DFT results

formula & symmetry & theory & result \\
\hline
SrCa$_{2}$AsN & P4/mmm & r²SCAN shifted to the HSE06 gap & ordinary index n$_{o}$ at 589 nm (E ⊥ c) 3.05; refractive index for 589 nm light polarised parallel to the c-axis 3.11 \\
RbF$_{4}$ & P1 & r²SCAN & elastic constant C$_{45}$ 3.5 GPa; elastic constant C$_{46}$ -0.4 GPa; elastic constant C$_{56}$ 2.0 GPa \\
CsYMnS3 & Cmcm & r²SCAN+rVV10 shifted to the HSE06 gap & index of refraction along a at a wavelength of 589 nm 2.30; refractive index n$_{b}$ at 589 nm 2.12; refractive index for 589 nm light polarised parallel to the c-axis 2.33 \\
Sr$_{2}$Ag$_{4}$SnSb$_{3}$ & P$\bar{4}$m2 & r²SCAN+rVV10 & NN Ag–Sb separation 2.68 Å; NN Ag–Sn separation 2.85 Å; NN Sr–Sb separation 3.48 Å \\
Ba2Pt3InGa4 & P-4m2 & r²SCAN & In quadrupolar coupling constant C$_{Q}$ (absolute value) 150 MHz; highest In NQR frequency 25.0 MHz \\
UBi$_{2}$Cs$_{2}$S$_{6}$ & C2/m & r²SCAN+rVV10 & E$_{f}$ -1.2 eV per atom \\
CaMgAsI & R$\bar{3}$m & r²SCAN+rVV10 & NN Mg–As separation 2.65 Å; NN Ca–As separation 3.08 Å; NN Ca–I separation 3.11 Å \\
C$_{15}$H$_{13}$NiS$_{4}$ & P$\bar{1}$ & r²SCAN+rVV10 & electron effective mass m$_{n}$* (density of states) 13 m_0; conduction-band effective DOS at 300 K 1.1e+21 per cm³; energy offset of the next same-spin conduction band 0.30 eV; m$_{h}$* 13 m_0; m*$_{DOS}$,h 7.0 m_0; effective density of states in the valence band at 300 K 4.6e+20 per cm³ \\